First-principles data

When Be4Se3S [I4mm] is calculated with r2SCAN+D3(BJ), the effective mass of electrons is 0.44 m_0.
When GaAlS2Se [Cm] (-0.5% biaxial strain in the (100) plane) is calculated with QSGW, the calculated minimum direct band gap is 3.981 eV.
When Ag2CdGeSe2S2 [C2] is calculated with r2SCAN meta-GGA, the heat of formation is -0.4 eV/atom.
We ran GGA-PBEsol on stannite Cu2HgSnSe4 (+1% uniaxial strain along [110]) and found that its strain-induced change in total energy is 0.459 meV atom⁻¹ and its σ (uniaxial, tension positive) is 0.604 GPa.
We ran GGA-PBEsol on Mg2Zn5Te7 [R3m] and found that its atomic volume is 29 Å3/atom.
When La2CuC [Immm] (on the lattice of La2RuC) is calculated with r2SCAN meta-GGA, the room-temperature resistivity is 41 micro-ohm cm.
We ran DFT-LDA on Mn3Ag3O4 [R-3m] (remark: not the ground state) and found that its magnetic moment per atom is 1.4 Bohr magnetons per atom.
We ran r2SCAN+SOC on Sr2Ag [I4/mcm] and found that its heat of formation is -0.2 eV/atom.
When MgCd2Se3 [Cmc21] (+2% biaxial strain in the (001) plane) is calculated with r2SCAN meta-GGA (remark: without LO-TO splitting), the top zone-centre optical mode is 270 cm⁻¹.
We ran HSEsol on Al2WMo [P4mm] and found that its density of electronic states g(E) within roughly 0.2 eV on either side of the Fermi level is 0.312 states/eV per atom and its average electron speed at the Fermi level is 6.409 10⁵ m/s.
We ran r2SCAN meta-GGA on Hf3VO8 [Immm] and found that its maximum zone-centre vibrational frequency of the computational cell is 819.7 cm⁻¹ and its max. atomic spin moment ms is 0.890 μ_B.
We ran GGA-PBEsol on La2Rh3Ge [R-3m] (-4.5% biaxial strain in the (0001) plane, other dimensions held) and found that its density of electronic states g(E) within roughly 0.2 eV on either side of the Fermi level is 0.521 states/eV per atom, its strain-induced change in total energy is 78.17 meV atom⁻¹ and its mean in-plane stress (negative in compression) is -17.09 GPa.